Simulation summary

r2SCAN+rVV10 predicts that Cl8CsH2I [P-1] has an average Cs Bader charge of 0.89 e, an average H Bader charge of 0.36 e, an average I Bader charge of 1.80 e and an average Cl Bader charge of -0.42 e.

r2SCAN+rVV10 shifted to the HSE06 gap predicts that Ba2S2SnTe2 [P21/m] has a long-wavelength refractive index of 2.53, a clamped-ion dielectric permittivity ε(∞) of 6.38, an index of refraction at 589 nm of 2.85, a long-wavelength Δn of 0.331, a Δn(589 nm) of 0.709 and an optical absorption edge at 1 μm⁻¹ (direct transitions only) of 2.16 eV.

DFT (r2SCAN) gives the Y-Zr-Ni compound YZrNi2 [P21/m] a Drude plasma energy ħΩ_p of 3.18 eV, a root mean square (RMS) electron velocity on the Fermi surface of 3.19 ×10⁵ m/s, a ρ0 × λ of 16.7 ×10⁻¹⁶ Ω m², a ħω_p,min of 2.62 eV, a Drude plasma energy (maximum over directions) of 3.56 eV and a ρ0λ along the best axis of 14.2 ×10⁻¹⁶ Ω m².

r2SCAN+rVV10 gives Br2Cl4Cs2Pb [I4/mmm] a Br 4p-band center vs. VBM (occupied states) of -0.93 eV, an electron occupation of the 3p subshell per chlorine atom of 5.5 and a Cl 3p-band center vs. VBM (occupied states) of -1.34 eV.

r2SCAN+rVV10 gives ClHI2Rb4 [P2/m] a distance to the convex hull of 34 meV atom⁻¹, a cohesive energy of 2.70 eV per atom, a density ρ of 3.30 g/cm^3 and a ΔEf with SOC of -1.454 eV per atom.

DFT (r2SCAN) gives SrIrF6 [R-3] a fully spin-polarised energy range at the top of the valence band of 0.30 eV and a spin splitting between the conduction band edges of 2.72 eV.

DFT (r2SCAN) predicts that TaVCoPt [Pmmm] has a density of states at the Fermi level with spin-orbit coupling of 0.55 per eV per atom and a cohesive energy with SOC of 5.86 eV per atom.

DFT (r2SCAN) gives the Hf-Mn-Ru compound HfMnRu2 [P4/mmm] an interband ε2 at 0.5 eV of 48, an interband ε2 at 0.75 eV of 39, an interband ε2 at 1 eV of 28, an interband ε2 at 1.25 eV of 27, an interband ε2 at 1.5 eV of 24 and an interband ε2 at 2 eV of 20.

DFT (r2SCAN) predicts that La5Zn4Ge [P4/mmm] has a zz component of the Ge electric-field-gradient tensor in its principal axis system of 5.23 ×10²¹ V/m², a Ge quadrupolar asymmetry parameter ηQ of 0.00, a magnitude of e²qQ/h at the Ge site of 24.8 MHz and a highest Ge NQR frequency of 4.13 MHz.

r2SCAN shifted to the HSE06 gap gives BeAlH5 (beryllium aluminum hydride) [C2/c] a refractive index at 589 nm in a direction 3° from the a axis of 1.83, a refractive index at 589 nm for light polarized along b of 1.83 and a principal refractive index at 589 nm (axis nearly normal to the ab plane) of 1.88.

r2SCAN+rVV10 gives C11H9N3O2S [P21] a bulk modulus of 12 GPa.

DFT (r2SCAN) predicts that La3NiSi3 (lanthanum nickel silicide) [Imm2] has an electron occupation of the 3p subshell per silicon atom of 2.9 and a mean energy of the filled silicon 3p states measured from the Fermi level of -2.50 eV.

r2SCAN+rVV10 predicts that Rb3CeNp3S8 (rubidium cerium neptunium sulfide) [R-3m] has a μ_Ce of 0.78 Bohr magnetons and a μ_Np of 3.48 Bohr magnetons.

r2SCAN+rVV10 shifted to the HSE06 gap gives RbNa2AgBr4 (rubidium sodium silver bromide) [Cmcm] an optical absorption edge at 1 μm⁻¹ (direct transitions only) of 4.21 eV, a calculated absorption onset energy minus bandgap of 0.05 eV, an optical absorption edge at 10 μm⁻¹ (direct transitions only) of 5.07 eV, an α at 589 nm (direct transitions only) of 0.00 per μm and an ideal solar cell efficiency η (thickness L = 0.5 μm, direct absorption) of 0.0 %.

hybrid DFT (HSE06) predicts that CuNiGaF6 (copper nickel gallium fluoride) [P-31c] has a calculated E_gap of 2.3 eV.

hybrid DFT (HSE06) gives NaMnF4 (sodium manganese fluoride) [P21/c] a calculated minimum direct band gap of 3.94 eV.

r2SCAN+rVV10 predicts that Cs3PtO2 (cesium platinum oxide) [Pnnm] has a magnetic moment per atom of 0.0 μB per atom.

DFT (r2SCAN) predicts that Ni8CuB2 (nickel copper boride) [C2/m] has an average Bader volume of Ni of 10.4 Å3, an average Bader volume of Cu of 11.0 Å3 and an average Bader volume of B of 7.0 Å3.

DFT (r2SCAN) gives CaBiUO2 (calcium bismuth uranium oxide) [I4mm] a μ_Bi of -0.04 Bohr magnetons and a μ_O of -0.04 Bohr magnetons.

DFT (r2SCAN) predicts that CaCoAgGe (calcium cobalt silver germanide) [P4/nmm] has a magnitude of e²qQ/h at the Ge site of 16.2 MHz and a highest Ge NQR frequency of 2.70 MHz.

DFT (r2SCAN) gives Ag2GeS4Sn [Pmn21] an elastic modulus c44 of 5.0 GPa, an elastic modulus c55 of 14.9 GPa and an elastic modulus c66 of 10.5 GPa.

DFT (r2SCAN) gives the 119Sn Mössbauer spectrum of Cu2SnS3 [Imm2] an isomer shift (IS) at the Sn site relative to CaSnO3 or SnO2 of 1.81 mm/s, a quadrupole splitting (QS) at the Sn site of 0.87 mm/s, a zz component of the Sn electric-field-gradient tensor in its principal axis system of -10.0 ×10²¹ V/m² and a Sn quadrupolar asymmetry parameter ηQ of 0.55.

r2SCAN+U shifted to the HSE06 gap predicts that NiSc2B4O10 [P21/c] has an optical absorption edge at 1 μm⁻¹ (direct transitions only) of 5.81 eV, a calculated absorption onset energy minus bandgap of 0.67 eV, an optical absorption edge at 10 μm⁻¹ (direct transitions only) of 6.40 eV, an α at 589 nm (direct transitions only) of 0.00 per μm and an ideal solar cell efficiency η (thickness L = 0.5 μm, direct absorption) of 0.0 %.

DFT (r2SCAN) predicts that K2BaThO4 (potassium barium thorium oxide) [P2/m] has a mn* at 3° to the bc-plane normal of 0.54 m_e, an effective electron mass in the b direction of 0.63 m_e and an effective mass mn* for electrons 3° away from the c axis of 0.64 m_e.